Calculations on the reaction SiFI* → SiI* + F* on Si-terminated CoSi2(111) with harmonic transition-state theory on optB88-vdW//rev-vdW-DF2 (remark: the same calculation in rev-vdW-DF2 missed its lab check on barriers) yield a log10 of the forward rate constant in s⁻¹ (200 °C) of 3.8, a log10 of the forward rate constant in s⁻¹ (300 °C) of 5.4, a log10 of the forward rate constant in s⁻¹ (400 °C) of 6.5 and a log10 of the backward rate constant in s⁻¹ (300 °C, per site at unit coverages) of 7.5.
With LDA, we obtain for a parallel bilayer of ZrS2 on H-MoTe2 sliding from AbA BcA to AbA CaB stacking (sites lettered from the bottom, anions in capitals, strained to a common lattice) (remark: not checked against measurements; rough, as the gap is nearly or fully closed; the LDA lacks long-range dispersion) an interlayer binding energy (in AbA BcA stacking) of 16.54 meV/Å².
With scalar-relativistic ωB97M-V, we obtain for an isolated pair of neutral Cl and Ar atoms (lowest electronic state found, head-on collision, by centre-of-mass energy) (remark: not checked against measurements) a distance of closest approach (at 1 eV) of 2.200 Å, a distance of closest approach (at 3 eV) of 1.920 Å, a distance of closest approach (at 10 eV) of 1.583 Å, a distance of closest approach (at 30 eV) of 1.255 Å, a distance of closest approach (at 100 eV) of 0.967 Å and a distance of closest approach (at 300 eV) of 0.701 Å.
With CCSD(T)//PBE0-D3(BJ), we obtain for the gas-phase reaction AlH(CH3)Br → AlHBr + CH3 (remark: not checked against measurements) a reaction enthalpy at 298 K of 342.7 kJ/mol.
Calculations on a zinc-for-aluminum substitution in α-Al<sub>2</sub>O<sub>3</sub> (space group R-3c) (charge 0, spin 1/2, about C1 symmetry, nucleus: O with 3 Al at 1.89 to 1.99 Å and 1 Zn at 2.08 Å, with the most spin) with r²SCAN on HSE06 geometries (remark: in a test radical the isotropic part was over 25% off the all-electron value) yield an isotropic ¹⁷O hyperfine coupling a of -47.4 MHz and an axial ¹⁷O hyperfine coupling b (A∥ = a + 2b) of -45.0 MHz.
Calculations on a Pca2_1 Hf<sub>0.5</sub>Zr<sub>0.5</sub>O<sub>2</sub> (100) slab in vacuum (6 cation layers) (polar axis c, Hf and Zr in alternate planes, with 1 NH3 taken up on each face per 26 Å² cell) with HSE06 on r²SCAN+rVV10 geometries (remark: not checked against measurements; sensitive to the arrangement of H; the k-mesh can miss a band edge) yield an ionisation energy (polarization's positive face) of 6.41 eV, an ionisation energy (polarization's negative face) of 6.64 eV, an electron affinity (polarization's positive face) of 1.61 eV, an electron affinity (polarization's negative face) of 1.85 eV and a computed band gap (counting any surface states) of 4.80 eV.
With r²SCAN+rVV10, we obtain for pseudomorphic Ir on bare TiN(111), ending in Ti (remark: this method missed its lab check on wetting; the slab's magnetism may be an artefact) an energy per atom to add monolayer 1 from the unstrained bulk metal (negative if it wets) of -0.77 eV, an energy per atom to add monolayer 2 from the unstrained bulk metal of 1.18 eV, an energy per atom to add monolayer 3 from the unstrained bulk metal of 0.40 eV, a change in surface energy from the first monolayer, against the bulk metal of -1.59 J/m² and a binding energy per atom of the first monolayer against free atoms (positive if bound) of 8.35 eV.
With transition-state theory on r²SCAN+rVV10, we obtain for the reaction Br* + H* → HBr(g) (recombinative desorption) at the two atoms of one dimer (Ge-Br and Ge-H) on hydrogen-passivated (2×1) reconstruction of the silicon (001) surface, outside the reaction site (2.36 nm² cell) (remark: this method missed its lab check on barriers; the products lie above the transition state; the saddle may be that of another motion) a log10 of the rate constant of crossing the barrier in s⁻¹ (400 °C) of -1.1, a log10 of the rate constant of crossing the barrier in s⁻¹ (600 °C) of 2.4, a log10 of the rate constant of crossing the barrier in s⁻¹ (800 °C) of 4.7 and a log10 of the rate constant of crossing the barrier in s⁻¹ (1000 °C) of 6.2.
Calculations on (O<sub>2</sub>)_i in amorphous In–Ga–Zn–O (In:Ga:Zn = 1:1:4) (at a site beside a void where it rests at charge 0 as a triplet O2 molecule, with O bonded to no metal, and O bonded to Zn at 2.38 Å, Fermi level at the conduction band minimum, against O2 gas) with HISS (remark: a learned potential made the glass; not checked against measurements, and a related check on crystals missed; without dispersion; one site in one model) yield a formation energy (charge 0) of 1.44 eV, a formation energy (charge -1) of 0.05 eV and a formation energy (charge -2) of -1.07 eV.
With transition-state theory on r²SCAN+rVV10, we obtain for the etch step ClF(g) → Cl (on the site's own Si) + F (on the site's own Si), with the surface's Si-Si (the named bond) and Si-F parted (the first reaction of ClF near the Si-Si back bond of (*Si)3SiF) on mono-F-terminated Si(111), one F per top-layer Si (1.15 nm² cell) (remark: this method missed its lab check on barriers; another bond may react more easily) a log10 of the rate of crossing the barrier in s⁻¹ (from the gas at 1 Torr, per free site, 25 °C) of -2.3, a log10 of the rate of crossing the barrier in s⁻¹ (from the gas at 1 Torr, per free site, 250 °C) of 0.0, a log10 of the rate of crossing the barrier in s⁻¹ (from the gas at 1 Torr, per free site, 600 °C) of 1.4, a log10 of the rate constant of crossing the barrier in s⁻¹ (from the adsorbed state, 25 °C) of 5.5 and a log10 of the rate constant of crossing the barrier in s⁻¹ (from the adsorbed state, 250 °C) of 8.7.
Calculations on *CH<sub>3</sub>N(CH<sub>2</sub>)CH<sub>3</sub> + *O → *CH<sub>3</sub>N(CH<sub>2</sub>)CH<sub>2</sub> + *OH on Mo(110) with optB88-vdW//rev-vdW-DF2 (remark: the same calculation in rev-vdW-DF2 missed its lab check) yield an activation barrier from the separately adsorbed reactants of 1.40 eV.
With DD-r²SCAN, we obtain for hydrogen in an interstitial position in 4H-SiC (net spin 1 μB at charge 0 and 0 μB at charge -1, in a metastable form at charge -1) (remark: one charge is never the lowest (negative U); such values missed their lab check) an emission width at 0 K (electron capture at charge 0) of 0.53 eV and an emission width at 0 K (hole capture at charge -1) of 0.48 eV.
Calculations on gaseous Si(NHSiMe3)⁻ (triplet, anion of: (trimethylsilylamido)silicon) with ωB97M-V//ωB97X-D3(BJ) (remark: the singlet is spin-contaminated, so the true gap may differ much; a ground state's spin is unsure) yield an electronic energy of the singlet relative to the triplet of 0.10 eV.
Calculations on an isolated neutral Cr–Hg atom pair (lowest electronic state found, head-on collision, by centre-of-mass energy) with scalar-relativistic Hartree-Fock (remark: not checked against measurements) yield a distance of closest approach (at 1000 eV) of 0.652 Å and a distance of closest approach (at 3000 eV) of 0.4685 Å.
With PBE0-D3(BJ), we obtain for gaseous HfBr4 a dipole moment of 0.00 D, a HOMO energy of -8.84 eV, a computed HOMO-LUMO gap of 6.58 eV, a zero-point energy of 8.3 kJ/mol and a standard entropy at 298 K of 402 J/(mol K).
Calculations on a technetium-for-magnesium substitution in MgO (in its lowest form at each charge) with r2SCAN (remark: not checked against measurements) yield a relaxation volume (charge 0) of 3.2 Å³.
Calculations on the gas-phase dissociative electron attachment e⁻ + RuHCl3 → RuHCl2 + Cl⁻ with ωB97M-V//ωB97X-D3(BJ) (remark: not checked against measurements; a ground state's spin is unsure) yield a thermochemical threshold energy at 0 K of -1.21 eV.
Calculations on ordered Y-for-Al substitution (1 per 4 Al sites) in AlN (space group P6<sub>3</sub>mc) (wurtzite structure, neutral Al3YN4 cell of symmetry P3m1, Y fills whole (0001) planes, in tension along [0001], other stresses relaxed) with r2SCAN yield a strain energy (at 1% tensile strain) of 1.0 meV/atom, a strain energy (at 2.5% tensile strain) of 6.5 meV/atom, a strain energy (at 5% tensile strain) of 26.4 meV/atom, a strain energy (at 7.5% tensile strain) of 59.2 meV/atom, a strain energy (at 10% tensile strain) of 103.3 meV/atom and a strain energy (at 12.5% tensile strain) of 156.0 meV/atom.
Calculations on the (111) coherent twin boundary in Ir (space group Fm-3m) (under 3% compressive strain along the plane's normal, counting the work against that constant stress) with r2SCAN (remark: rough) yield an expansion normal to the fault of -0.01 Å.
With harmonic transition-state theory on optB88-vdW//rev-vdW-DF2, we obtain for the reaction Rh(Cp)* → Rh(cyclo[CCHCHCHCH])* + H* on Rh(111) (remark: the same calculation in rev-vdW-DF2 missed its lab check on barriers) a log10 of the forward rate constant in s⁻¹ (200 °C) of 1.2, a log10 of the forward rate constant in s⁻¹ (300 °C) of 3.2, a log10 of the forward rate constant in s⁻¹ (400 °C) of 4.7 and a log10 of the backward rate constant in s⁻¹ (300 °C, per site at unit coverages) of 3.9.
With PBE0-D3(BJ)//ωB97X-D3(BJ), we obtain for the inelastic electron–H<sub>2</sub>NCH<sub>2</sub>CH<sub>2</sub>NH<sub>2</sub> collision yielding the cation CH<sub>2</sub>NH<sub>2</sub>⁺ and the anion CH<sub>2</sub>NH<sub>2</sub>⁻ in the gas phase (parent molecule: ethylenediamine) (remark: not checked against measurements) a thermochemical threshold energy at 0 K of 10.12 eV.
With PBEsol, we obtain for randomly located oxygen interstitial defects (O_i) in Cu (space group Fm-3m) (2.9 per 100 lattice sites) a density of 9.11 g/cm³ and a volume change from the perfect crystal with as many sites (uncertain by 0.5 points or more) of 3.1 %.
Calculations on an O vacancy near the interface of SiO2 on 4H-SiC(11-20) (4.4 Å into the amorphous SiO2 from interface 1, at a site bonded to 2 Si) with HSE06 (remark: one site in one model; shallow levels aren't counted) yield a stable charge across the gap of 4H-SiC of 0.00 e.
With B2GP-PLYP-D3(BJ)//ωB97X-D3(BJ), we obtain for the gas-phase ion-pair formation e⁻ + RuMe3 → RuMe2⁺ + CH3⁻ + e⁻ (remark: not checked against measurements) a thermochemical threshold energy at 0 K of 9.82 eV.
With DD-PBE0 on HSE06 geometries, we obtain for Ga on Zn's site next to Zn on Ga's site in InGaZnO4 (space group P2/m) (Ga and Zn ordered in rows, charge +1, spin 1/2, about C1 symmetry, nucleus: Ga with 4 O at 1.86 to 1.90 Å, part of the defect, 4.17 Å from the atom with the most spin) (remark: the isotropic part lacks core polarization) an isotropic ⁶⁹Ga hyperfine coupling a of -2.46 MHz and an axial ⁶⁹Ga hyperfine coupling b (A∥ = a + 2b) of 0.21 MHz.
Calculations on AlMe2(OiPr) adsorbed on bare rutile TiO2(110) (coverage 0.87 per nm², intact) with r²SCAN+rVV10 (remark: at best metastable, as a reacted form is lower in r2SCAN+rVV10) yield a net Bader charge on the adsorbate of 0.25 e and a vacuum level shift on adsorption of -0.32 eV.
Calculations on the reaction Ni(CH2CHCH2)Cp(g) + 3 SiH2I2(g) → NiSi2(s) + CpH(g) + CH3CHCH2(g) + SiI2(g) + 4 HI(g) with CCSD(T) with measured sublimation enthalpies and rev-vdW-DF2's formation energy of the solid yield a reaction enthalpy at 298 K of 1.91 eV.
With LC-ωPBE-D3(BJ)/SMD//B3LYP-D4, we obtain for hydrolytic Si–Si cleavage by solvent water at a SiH<sub>2</sub>-Si edge position of the H-passivated Si10 cage mimicking Si(100) (3 further explicit waters, in pure water, direct path with no adduct) (remark: this method missed its lab check; the change with temperature is unreliable; rough, as its top isn't a saddle) a log10 of the Eyring rate per bond in s⁻¹ (80 °C, in pure water) of -9.8 and a log10 of the Eyring rate per bond in s⁻¹ (160 °C, in pure water) of -7.2.
Calculations on an O atom (bonded to 1 Ga and 2 Zn; 3.85 Å from the defect) at an O vacancy (charge +2; the missing O was bonded to 1 In and 3 Zn; nearest metals Zn at 2.2 Å, In at 2.4 Å, Zn at 2.8 Å, Ga at 3.0 Å and Zn at 3.0 Å) in amorphous 1:3:6 indium-gallium-zinc oxide with LAK on r²SCAN geometries (remark: such values missed their lab check; a learned potential made the glass) yield a quadrupole coupling C_Q of ¹⁷O of 4.97 MHz.
With B2GP-PLYP-D3(BJ)//ωB97X-D3(BJ), we obtain for gaseous 1,3-C4H6 (name: 1,3-butadiene) a vertical ionization energy of 9.03 eV and an adiabatic ionization energy of 8.81 eV.
With B2GP-PLYP-D3(BJ)//ωB97X-D3(BJ), we obtain for dissociative ionization of gaseous CrOF<sub>3</sub> into CrF<sub>3</sub> + O⁺ + 2 e⁻ by electron impact (remark: not checked against measurements; spin-contaminated) a thermochemical threshold energy at 0 K of 16.66 eV.
Calculations on a Ga atom (bonded to 4 O at 1.84 to 1.89 Å) (the lower in coupling of 2 such) in amorphous In-Ga oxide (In:Ga = 1:1) (defect-free, quenched sample 4) with LAK on r²SCAN geometries (remark: such values missed their lab check; a learned potential made the glass) yield a quadrupole coupling C_Q of ⁷¹Ga of -19.3 MHz.